Computed values

| crystal | space group | case | observed | method | remark | result |
|---|---|---|---|---|---|---|
| MgAuSn | F-43m | fixed MgCuSn cell | - | GGA-PBEsol | - | stiffness matrix element C44 39.44 GPa; isotropic Poisson ratio (VRH) 0.385; polycrystalline P-wave velocity 4.427 km s⁻¹; transverse elastic wave velocity in the polycrystal 1.912 km s⁻¹; elastic-constant Debye temperature TD 239.3 K |
| ordered InP0.5Sb0.5 | P3m1 | - | - | PET-OMAD-S (machine-learned potential) | - | stiffness matrix element C44 16.77 GPa; isotropic Poisson ratio (VRH) 0.320; empirically predicted hardness HV 3.088 GPa; polycrystalline P-wave velocity 3.805 km s⁻¹; transverse elastic wave velocity in the polycrystal 1.958 km s⁻¹; elastic-constant Debye temperature TD 210.7 K |
| rhombohedral graphite (C) | R-3m | initial space group R-3m, form 2 | C (diamond, Fd-3m): Poisson's ratio = 0.07 (indenter) | GFN1-xTB (tight binding) | - | stiffness matrix element C44 1.07 GPa; relative energy E_rel vs. the R-3m (form 1) polymorph -1.05 meV per atom; isotropic Poisson ratio (VRH) 0.246 |
| Au2CuGe3 | P-3m1 | - | - | SevenNet-l3i5 (machine-learned potential) | - | stiffness matrix element C44 11.85 GPa; isotropic Poisson ratio (VRH) 0.452 |
| YAlO3 | R32 | - | - | MACE-MPA-0 (machine-learned potential) | - | stiffness matrix element C44 68.86 GPa |
| Cd2HgZn3S6 | P3m1 | - | - | MACE-MPA-0+D3(BJ) (machine-learned potential) | - | stiffness matrix element C44 12.96 GPa |
| Cs4HfGeCl12 | R-3m | - | - | PET-OMat-S (machine-learned potential) | - | stiffness matrix element C44 4.11 GPa |
| Al4HfZrC5 | R3m | - | - | PET-OMAD-S (machine-learned potential) | - | stiffness matrix element C44 124.9 GPa |
| Ba2FeNbO6 | P4/mmm | - | - | MACE-MPA-0 (machine-learned potential) | - | stiffness matrix element C44 82.08 GPa |
| KNa4AgSb2 | R-3m | - | - | SevenNet-0+D3(BJ) (machine-learned potential) | - | stiffness matrix element C44 2.72 GPa; isotropic Poisson ratio (VRH) 0.391; polycrystalline P-wave velocity 2.837 km s⁻¹; transverse elastic wave velocity in the polycrystal 1.200 km s⁻¹; elastic-constant Debye temperature TD 133.9 K |
| HfNb3C2N2 | P-6m2 | fixed TiNb3C2N2 cell | - | MACE-MPA-0 (machine-learned potential) | - | stiffness matrix element C44 167.1 GPa |
| Cr4Sn2CN | P-3m1 | - | - | PET-OMat-S (machine-learned potential) | - | stiffness matrix element C44 45.51 GPa |
| Cd7SeTe6 | R-3m | - | - | PET-OMAD-S (machine-learned potential) | - | stiffness matrix element C44 31.42 GPa; isotropic Poisson ratio (VRH) 0.322; polycrystalline P-wave velocity 3.358 km s⁻¹; transverse elastic wave velocity in the polycrystal 1.720 km s⁻¹; elastic-constant Debye temperature TD 193.1 K |
| CaCdZn10 | P6/mmm | - | - | MACE-MPA-0 (machine-learned potential) | - | stiffness matrix element C44 17.73 GPa; isotropic Poisson ratio (VRH) 0.350; polycrystalline P-wave velocity 3.502 km s⁻¹; transverse elastic wave velocity in the polycrystal 1.684 km s⁻¹; elastic-constant Debye temperature TD 217.5 K |
| TiCrAlC | P63mc | - | - | PET-OMat-S (machine-learned potential) | - | stiffness matrix element C44 121.6 GPa; isotropic Poisson ratio (VRH) 0.193; polycrystalline P-wave velocity 7.855 km s⁻¹; transverse elastic wave velocity in the polycrystal 4.845 km s⁻¹; elastic-constant Debye temperature TD 686.4 K |
| CuAu-ordered Ga2PAs | P-4m2 | - | - | SevenNet-0 (machine-learned potential) | - | stiffness matrix element C44 35.02 GPa; isotropic Poisson ratio (VRH) 0.309; empirically predicted hardness HV 4.488 GPa; polycrystalline P-wave velocity 4.839 km s⁻¹; transverse elastic wave velocity in the polycrystal 2.542 km s⁻¹; elastic-constant Debye temperature TD 301.4 K |
| LiPdGa2 | Fm-3m | under 5 GPa | - | GGA-PBEsol | - | stiffness matrix element C44 82.42 GPa; isotropic Poisson ratio (VRH) 0.353 |
| CuAlSn2P4 | I-4 | - | - | PET-MAD-S 1.6 (machine-learned potential) | - | stiffness matrix element C44 49.42 GPa |
| Ag6InSn | P4/mmm | - | - | PET-OMAD-S (machine-learned potential) | - | stiffness matrix element C44 30.03 GPa; isotropic Poisson ratio (VRH) 0.405; polycrystalline P-wave velocity 3.603 km s⁻¹; transverse elastic wave velocity in the polycrystal 1.437 km s⁻¹; elastic-constant Debye temperature TD 184.9 K |
| In2GaAs3 | I-4m2 | - | - | GGA-PBEsol | doubtful | stiffness matrix element C44 39.17 GPa; isotropic Poisson ratio (VRH) 0.288; empirically predicted hardness HV 4.424 GPa; polycrystalline P-wave velocity 4.225 km s⁻¹; transverse elastic wave velocity in the polycrystal 2.306 km s⁻¹; elastic-constant Debye temperature TD 257.4 K |
| ordered HgS0.6Se0.4 | I-4m2 | fixed Cd5S3Se2 cell | - | GGA-PBEsol | - | stiffness matrix element C44 20.85 GPa; isotropic Poisson ratio (VRH) 0.401; polycrystalline P-wave velocity 3.205 km s⁻¹; transverse elastic wave velocity in the polycrystal 1.301 km s⁻¹; elastic-constant Debye temperature TD 148.0 K |
| alpha-W | - | - | C44 = 151.5 GPa (single crystal), Poisson's ratio = 0.28 (wire), longitudinal speed of sound = 5.2 km/s (298 K), transverse speed of sound = 2870 m/s (bcc), Debye temperature = 383 K (calorimetric, low-temperature limit) | PW91 | - | stiffness matrix element C44 137.2 GPa; isotropic Poisson ratio (VRH) 0.295; polycrystalline P-wave velocity 5.121 km s⁻¹; transverse elastic wave velocity in the polycrystal 2.759 km s⁻¹; elastic-constant Debye temperature TD 362.1 K |
| PdPtSbSn | P3m1 | - | - | PET-OMAD-S (machine-learned potential) | - | stiffness matrix element C44 49.21 GPa; isotropic Poisson ratio (VRH) 0.354; polycrystalline P-wave velocity 3.916 km s⁻¹; transverse elastic wave velocity in the polycrystal 1.860 km s⁻¹; elastic-constant Debye temperature TD 229.1 K |
| Sn3Pb3Si2 | P3m1 | - | - | SevenNet-l3i5 (machine-learned potential) | - | stiffness matrix element C44 7.39 GPa |